{"formula": "ordered Cd₀.₃₇₅Zn₀.₆₂₅Te", "sg": "Pmm2", "case": "neutral Zn-on-Te antisite defect (Zn_Te) (site 2 of 6), supercell size: 32 atoms", "xc": "r²SCAN", "avg. 1NN radial relaxation around the defect (+ outward, − inward) [Å]": -0.126, "displacement d_max of the most displaced host atom [Å]": 0.203}
{"formula": "AlF₆LiRb₂", "sg": "P3̄m1", "xc": "PBEsol", "remark": "without LO-TO splitting", "highest Γ-point phonon frequency [1/cm]": 686}
{"formula": "Si₅Sr₃", "sg": "P31m", "case": "neutral He at an interstitial site (Heᵢ), supercell size: 24 atoms", "xc": "PBEsol", "density of electronic states g(E) within roughly 0.4 eV on either side of the Fermi level [states/eV per atom]": 0.304}
{"formula": "Nb3Mo3SnGe", "sg": "R3", "case": "Sb substituting for Sn, 1 in 4", "xc": "r²SCAN", "energy of substitution [eV]": -0.21}
{"formula": "AuS₂Sb", "sg": "P1̄", "xc": "PBEsol", "lattice constant a [Å]": 4.292, "cell parameter along the b axis [Å]": 8.849, "cell parameter along the c axis [Å]": 11.07}
{"formula": "Mn2Ir", "case": "(010) film, about 7 Å thick, with Pt for the outermost Ir", "xc": "PBEsol", "remark": "doubtful", "net magnetization [μB/atom]": 1.20}
{"formula": "Al₅As₅In₂Sb₂", "sg": "Cm", "case": "Pb dopant on an In site (Pb_In) (site 2 of 2), 1 of 6 replaced", "xc": "r²SCAN", "lattice constant a [Å]": 7.293, "cell parameter along the b axis [Å]": 4.211, "cell parameter along the c axis [Å]": 24.29, "average bond length at the dopant site (4 nearest neighbors) [Å]": 2.809, "change in average atomic volume [%]": 1.127}
{"formula": "Al₂AsInP₂", "sg": "P6₃mc", "case": "(101̄0) surface plane, film thickness 3.5 Å", "xc": "HISS", "EA [eV]": 2.84}
{"formula": "Ge₂Nb₃", "sg": "P4/mbm", "case": "(1 0 0) surface plane, film thickness 6.8 Å", "xc": "r2SCAN+D3(BJ)", "density of electronic states g(E) within roughly 0.2 eV on either side of the Fermi level [states/eV per atom]": 0.937}
{"formula": "Mo₃Rh₂Ti₆W", "sg": "I4mm", "xc": "r²SCAN", "density of electronic states g(E) within roughly 0.4 eV on either side of the Fermi level [states/eV per atom]": 0.971, "alloy formation enthalpy from the P4/mmm parent compounds Ti₃Mo₂Rh and Ti₃W₂Rh [meV atom⁻¹]": 0.147}
{"formula": "MgNiSi", "sg": "P4/nmm", "case": "Au dopant on a Ni site (Au_Ni), 1 of 8 replaced", "xc": "HSEsol", "density of electronic states g(E) within roughly 0.4 eV on either side of the Fermi level [states/eV per atom]": 0.347}
{"formula": "Al₆CoPtRh₄", "sg": "Amm2", "xc": "PET-OMat-S (machine-learned potential)", "B0 [GPa]": 184}